Simulation summary

When Zn on the Ga site in α-Ga2O3 (q = -1, defect density 1×10²⁰ cm⁻³, without phonon-carrier scattering, orientational average) is calculated with r²SCAN + T-matrix and Boltzmann transport (remark: this method missed its lab check on dopants that give free carriers; the defect's scattering is probably a little low), the thermal conductivity (lattice part, 200 K) is 26.9 W m⁻¹ K⁻¹, the thermal conductivity (lattice part, 400 K) is 11.5 W m⁻¹ K⁻¹ and the thermal conductivity (lattice part, 600 K) is 7.43 W m⁻¹ K⁻¹.

We ran HSE06 (partly with r²SCAN force constants) + T-matrix and Boltzmann transport on the Cu interstitial in zinc-blende BN ([defect] = 1×10²⁰ cm⁻³, q = +1, ignoring scattering from mobile carriers) (remark: the same calculation in r2SCAN missed its lab check on dopants that give free carriers; the defect's scattering is probably a little low; may not be converged in the phonon mesh; from a small supercell, whose images affect the defect strongly) and found that its thermal conductivity (lattice part, 200 K) is 280 W m⁻¹ K⁻¹, its thermal conductivity (lattice part, 400 K) is 240 W m⁻¹ K⁻¹ and its thermal conductivity (lattice part, 600 K) is 221 W m⁻¹ K⁻¹.

We ran PBEsol (partly with r²SCAN force constants) + T-matrix and Boltzmann transport on Er on the Mg site in MgO ([defect] = 1×10²⁰ cm⁻³, q = +1, ignoring scattering from mobile carriers) (remark: the same calculation in r2SCAN missed its lab check on dopants that give free carriers; the defect's scattering is probably a little low) and found that its thermal conductivity (lattice part, 200 K) is 49.2 W m⁻¹ K⁻¹, its thermal conductivity (lattice part, 400 K) is 28.8 W m⁻¹ K⁻¹ and its thermal conductivity (lattice part, 600 K) is 19.6 W m⁻¹ K⁻¹.

When interstitial Mg in β-Si3N4 (space group P63/m) (charge +2, no free-carrier scattering, 1e20 defects/cm³, averaged over directions) is calculated with HSE06 (partly with r²SCAN force constants) + T-matrix and Boltzmann transport (remark: the same calculation in r2SCAN missed its lab check on dopants that give free carriers; the defect's scattering is probably a little low; this method makes the pure crystal's conductivity far too high; rough, as an atom is too loosely held to be harmonic), the thermal conductivity (lattice part, 200 K) is 222 W m⁻¹ K⁻¹, the thermal conductivity (lattice part, 400 K) is 106 W m⁻¹ K⁻¹ and the thermal conductivity (lattice part, 600 K) is 68.7 W m⁻¹ K⁻¹.

When a substitutional K impurity in C (space group #227) (defect charge +1, spin moment 2 μ_B, concentration 1·10²⁰ cm⁻³, neglecting scattering by free electrons and holes) is calculated with PBEsol (partly with r²SCAN force constants) + T-matrix and Boltzmann transport (remark: the same calculation in r2SCAN missed its lab check on dopants that give free carriers; leaves out scattering by the defect's spin or reorientation; from a small supercell, whose images affect the defect strongly; rough, as it relaxed to another structure than r2SCAN's; that move may be an artifact of one k-point; rough, as its distortion may be an artifact of one k-point), the thermal conductivity (lattice part, 200 K) is 899 W m⁻¹ K⁻¹, the thermal conductivity (lattice part, 400 K) is 435 W m⁻¹ K⁻¹ and the thermal conductivity (lattice part, 600 K) is 373 W m⁻¹ K⁻¹.

We ran PBEsol (partly with r²SCAN force constants) + T-matrix and Boltzmann transport on Rh on the Ga site in GaN (q = +2, defect density 1×10²⁰ cm⁻³, without phonon-carrier scattering, orientational average) (remark: the same calculation in r2SCAN missed its lab check on dopants that give free carriers; the defect's scattering is probably a little low; from a small supercell, whose images affect the defect strongly) and found that its thermal conductivity (lattice part, 200 K) is 190 W m⁻¹ K⁻¹, its thermal conductivity (lattice part, 400 K) is 92.3 W m⁻¹ K⁻¹ and its thermal conductivity (lattice part, 600 K) is 63.9 W m⁻¹ K⁻¹.

When the Al interstitial in zinc-blende Ge0.5Si0.5 (modeled as ordered, q = +1 defects at 1E20/cm³, no phonon scattering by electrons or holes) is calculated with HSE06 (partly with r²SCAN force constants) + T-matrix and Boltzmann transport (remark: the same calculation in r2SCAN missed its lab check on dopants that give free carriers; from a small supercell, whose images affect the defect strongly; the real, disordered material conducts heat much less well), the thermal conductivity (lattice part, 200 K) is 106 W m⁻¹ K⁻¹, the thermal conductivity (lattice part, 400 K) is 58.1 W m⁻¹ K⁻¹ and the thermal conductivity (lattice part, 600 K) is 42.0 W m⁻¹ K⁻¹.

When a substitutional Cr impurity in Si (neutral charge state, spin moment 2 μ_B, defect density 1×10²⁰ cm⁻³) is calculated with HSE06 (partly with r²SCAN force constants) + T-matrix and Boltzmann transport (remark: the same calculation in r2SCAN missed its lab check; leaves out scattering by the defect's spin or reorientation; from a small supercell, whose images affect the defect strongly), the thermal conductivity (lattice part, 200 K) is 122 W m⁻¹ K⁻¹, the thermal conductivity (lattice part, 400 K) is 65.3 W m⁻¹ K⁻¹ and the thermal conductivity (lattice part, 600 K) is 46.0 W m⁻¹ K⁻¹.

When Li on the Sn site in rutile SnO2 (space group #136) (q = -3, defect density 1×10²⁰ cm⁻³, without phonon-carrier scattering, orientational average) is calculated with PBEsol (partly with r²SCAN force constants) + T-matrix and Boltzmann transport (remark: the same calculation in r2SCAN missed its lab check on dopants that give free carriers; the defect's scattering is probably a little low), the thermal conductivity (lattice part, 200 K) is 35.3 W m⁻¹ K⁻¹, the thermal conductivity (lattice part, 400 K) is 19.5 W m⁻¹ K⁻¹ and the thermal conductivity (lattice part, 600 K) is 13.5 W m⁻¹ K⁻¹.

We ran PBEsol (partly with r²SCAN force constants) + T-matrix and Boltzmann transport on the O interstitial in zinc-blende AlP (space group #216) ([defect] = 1×10²⁰ cm⁻³, q = -2, ignoring scattering from mobile carriers) (remark: the same calculation in r2SCAN missed its lab check on dopants that give free carriers; the defect's scattering is probably a little low) and found that its thermal conductivity (lattice part, 200 K) is 62.5 W m⁻¹ K⁻¹, its thermal conductivity (lattice part, 400 K) is 33.9 W m⁻¹ K⁻¹ and its thermal conductivity (lattice part, 600 K) is 23.8 W m⁻¹ K⁻¹.

When Zr on Hf's site in monoclinic HfO2 (space group P21/c) (neutral, 1e20 defects/cm³, averaged over directions) is calculated with HSE06 (partly with r²SCAN force constants) + T-matrix and Boltzmann transport (remark: the same calculation in r2SCAN missed its lab check; the host's anharmonic force constants fit less well than usual), the thermal conductivity (lattice part, 200 K) is 20.4 W m⁻¹ K⁻¹, the thermal conductivity (lattice part, 400 K) is 9.28 W m⁻¹ K⁻¹ and the thermal conductivity (lattice part, 600 K) is 6.23 W m⁻¹ K⁻¹.

We ran r²SCAN + T-matrix and Boltzmann transport on Al on Ge's site in diamond-cubic Ge (space group Fd-3m) (charge -1, no free-carrier scattering, 1e20 defects/cm³) (remark: this method missed its lab check on dopants that give free carriers) and found that its thermal conductivity (lattice part, 200 K) is 76.1 W m⁻¹ K⁻¹, its thermal conductivity (lattice part, 400 K) is 38.6 W m⁻¹ K⁻¹ and its thermal conductivity (lattice part, 600 K) is 25.6 W m⁻¹ K⁻¹.

When B on the Si site in 4H-SiC (4H phase, 1×10²⁰ cm⁻³ defects on Si h sites, charge state -1, without free-carrier scattering, orientationally averaged) is calculated with HSE06 (partly with r²SCAN force constants) + T-matrix and Boltzmann transport (remark: the same calculation in r2SCAN missed its lab check on dopants that give free carriers; the defect's scattering is probably a little low), the thermal conductivity (lattice part, 200 K) is 786 W m⁻¹ K⁻¹, the thermal conductivity (lattice part, 400 K) is 259 W m⁻¹ K⁻¹ and the thermal conductivity (lattice part, 600 K) is 156 W m⁻¹ K⁻¹.

When Ca on Al's site in wurtzite AlN (space group P63mc) (charge -1, no free-carrier scattering, 1e20 defects/cm³, averaged over directions) is calculated with HSE06 (partly with r²SCAN force constants) + T-matrix and Boltzmann transport (remark: the same calculation in r2SCAN missed its lab check on dopants that give free carriers; the defect's scattering is probably a little low), the thermal conductivity (lattice part, 200 K) is 242 W m⁻¹ K⁻¹, the thermal conductivity (lattice part, 400 K) is 123 W m⁻¹ K⁻¹ and the thermal conductivity (lattice part, 600 K) is 85.3 W m⁻¹ K⁻¹.

We ran r²SCAN + T-matrix and Boltzmann transport on Be on the Al site in alpha-Al2O3 (off-centre Be configuration, q = +3, n_def = 1 × 10^20 cm^-3, phonon–electron scattering omitted, directional avg.) (remark: this method missed its lab check on dopants that give free carriers; the defect's scattering is probably a little low) and found that its thermal conductivity (lattice part, 200 K) is 47.7 W m⁻¹ K⁻¹, its thermal conductivity (lattice part, 400 K) is 21.7 W m⁻¹ K⁻¹ and its thermal conductivity (lattice part, 600 K) is 14.8 W m⁻¹ K⁻¹.

We ran PBEsol (partly with r²SCAN force constants) + T-matrix and Boltzmann transport on a vacancy on the As sublattice of AlAs ([defect] = 1×10²⁰ cm⁻³, q = +1, ignoring scattering from mobile carriers) (remark: the same calculation in r2SCAN missed its lab check on dopants that give free carriers; the defect's scattering is probably a little low; a lower structure may have been missed; this charge state may not be the stable one; rough, as an atom is too loosely held to be harmonic) and found that its thermal conductivity (lattice part, 200 K) is 19.8 W m⁻¹ K⁻¹, its thermal conductivity (lattice part, 400 K) is 13.5 W m⁻¹ K⁻¹ and its thermal conductivity (lattice part, 600 K) is 10.4 W m⁻¹ K⁻¹.

We ran PBEsol (partly with r²SCAN force constants) + T-matrix and Boltzmann transport on Sb on the Zr site in monoclinic ZrO2 (space group #14) (q = +1, defect density 1×10²⁰ cm⁻³, without phonon-carrier scattering, orientational average) (remark: the same calculation in r2SCAN missed its lab check on dopants that give free carriers; the defect's scattering is probably a little low; the host's anharmonic force constants fit less well than usual) and found that its thermal conductivity (lattice part, 200 K) is 13.2 W m⁻¹ K⁻¹, its thermal conductivity (lattice part, 400 K) is 6.96 W m⁻¹ K⁻¹ and its thermal conductivity (lattice part, 600 K) is 4.96 W m⁻¹ K⁻¹.

When P on the As site in InAs (charge q = 0, n_def = 1×10²⁰ cm⁻³) is calculated with PBEsol (partly with r²SCAN force constants) + T-matrix and Boltzmann transport (remark: the same calculation in r2SCAN missed its lab check; the host's gap nearly or wholly closes in this functional), the thermal conductivity (lattice part, 200 K) is 30.3 W m⁻¹ K⁻¹, the thermal conductivity (lattice part, 400 K) is 13.1 W m⁻¹ K⁻¹ and the thermal conductivity (lattice part, 600 K) is 7.87 W m⁻¹ K⁻¹.

When the Ni interstitial in AlSb (charge q = 0, n_def = 1×10²⁰ cm⁻³) is calculated with r²SCAN + T-matrix and Boltzmann transport (remark: this method missed its lab check), the thermal conductivity (lattice part, 200 K) is 39.3 W m⁻¹ K⁻¹, the thermal conductivity (lattice part, 400 K) is 22.7 W m⁻¹ K⁻¹ and the thermal conductivity (lattice part, 600 K) is 16.1 W m⁻¹ K⁻¹.

When H on O's site in wurtzite BeO (space group P63mc) (charge -1, H relaxed off the site, like an interstitial beside a vacancy, no free-carrier scattering, 1e20 defects/cm³, averaged over directions) is calculated with r²SCAN + T-matrix and Boltzmann transport (remark: this method missed its lab check on dopants that give free carriers; the defect's scattering is probably a little low), the thermal conductivity (lattice part, 200 K) is 219 W m⁻¹ K⁻¹, the thermal conductivity (lattice part, 400 K) is 124 W m⁻¹ K⁻¹ and the thermal conductivity (lattice part, 600 K) is 89.2 W m⁻¹ K⁻¹.

We ran HSE06 (partly with r²SCAN force constants) + T-matrix and Boltzmann transport on In on the Zn site in ZnO (q = +1, defect density 1×10²⁰ cm⁻³, without phonon-carrier scattering, orientational average) (remark: the same calculation in r2SCAN missed its lab check on dopants that give free carriers; the defect's scattering is probably a little low) and found that its thermal conductivity (lattice part, 200 K) is 65.2 W m⁻¹ K⁻¹, its thermal conductivity (lattice part, 400 K) is 30.5 W m⁻¹ K⁻¹ and its thermal conductivity (lattice part, 600 K) is 19.3 W m⁻¹ K⁻¹.

We ran r²SCAN + T-matrix and Boltzmann transport on Cr on Ga's site in ZnInGaO4 (space group R3m) (ordered model, charge +1, 2 unpaired electrons, no free-carrier scattering, 1e20 defects/cm³, averaged over directions) (remark: this method missed its lab check on dopants that give free carriers; the defect's scattering is probably a little low; leaves out scattering by the defect's spin or reorientation; the real, disordered material conducts heat much less well) and found that its thermal conductivity (lattice part, 200 K) is 41.1 W m⁻¹ K⁻¹, its thermal conductivity (lattice part, 400 K) is 16.8 W m⁻¹ K⁻¹ and its thermal conductivity (lattice part, 600 K) is 10.6 W m⁻¹ K⁻¹.

When the Cu interstitial in zinc-blende BP ([defect] = 1×10²⁰ cm⁻³, q = +1, ignoring scattering from mobile carriers) is calculated with PBEsol (partly with r²SCAN force constants) + T-matrix and Boltzmann transport (remark: the same calculation in r2SCAN missed its lab check on dopants that give free carriers), the thermal conductivity (lattice part, 200 K) is 274 W m⁻¹ K⁻¹, the thermal conductivity (lattice part, 400 K) is 139 W m⁻¹ K⁻¹ and the thermal conductivity (lattice part, 600 K) is 98.8 W m⁻¹ K⁻¹.

We ran r²SCAN + T-matrix and Boltzmann transport on the Na interstitial in zinc-blende BAs ([defect] = 1×10²⁰ cm⁻³, q = +1, ignoring scattering from mobile carriers) (remark: this method missed its lab check on dopants that give free carriers) and found that its thermal conductivity (lattice part, 200 K) is 250 W m⁻¹ K⁻¹, its thermal conductivity (lattice part, 400 K) is 142 W m⁻¹ K⁻¹ and its thermal conductivity (lattice part, 600 K) is 109 W m⁻¹ K⁻¹.